Calculated properties

PBEsol ΔSCF on r²SCAN+rVV10 geometries run on Si(100)-(2×1), with one OH and one H on each dimer, and every OH on the same side of the row, O atom (in C3H7O; bonded to C, and to Si of the surface) of reacted acetone (turned into C3H7O (with H from the slab, on Si)), coverage 0.85 per nm² (remark: not checked against measurements; other products may be lower) finished: core-level O 1s binding-energy shift (relative to O bonded to C in gaseous acetone) = -2.00 eV
r²SCAN+rVV10 run on a-SiO₂ surface at a coverage of 4.1 Si-CH₃ nm⁻², etch step (*O)3Si(CH3) + HCl(g) → (*O)2SiCl(CH3) + *OH (HCl breaking the Si-O back bond), at the Si atom initially coordinated to three O at 1.62, 1.64 and 1.67 Å and one C at 1.85 Å, breaking the 1.62 Å bond, 1.45 nm² supercell (remark: one patch of a glass that a learned potential made; one site of one small amorphous model; the saddle covers only part of the step; charges from the smooth valence density) finished: q_Bader(reacting O) at the TS = -1.46 e, q_Bader(reacting Si) at the TS = 3.00 e, q_Bader(reacting Cl) at the TS = -0.76 e, q_Bader(reacting H) at the TS = 0.66 e
RPA+rSE@PBEsol//r²SCAN+rVV10 run on SiMe3(NMe2) adsorbed on bare α-Al2O3(0001), coverage 0.73 per nm², intact (remark: not checked against measurements) finished: adsorption energy, negative when adsorption is favourable = -2.30 eV
r²SCAN + Boltzmann transport with a constant mean free path run on ScCd7 [Cmcm], r2SCAN structure, axes a < c < b (remark: this method missed its lab check; the mean Hall coefficient's sign depends on the scattering that is assumed; the bands' parts of the mean Hall coefficient nearly cancel, so unequal scattering could change even its sign) finished: 295 K ordinary Hall coeff. (low field, B along a, − for electrons, + for holes) = 1.15 ×10⁻¹⁰ m³/C, low-field ordinary Hall constant at 295 K for a field applied along the b direction (positive if hole-like) = -0.391 ×10⁻¹⁰ m³/C, low-field ordinary Hall coefficient RH at 295 K for B ∥ c = 1.34 ×10⁻¹⁰ m³/C, direction-averaged ordinary low-field Hall coefficient RH at 295 K (negative for electrons) = 0.698 ×10⁻¹⁰ m³/C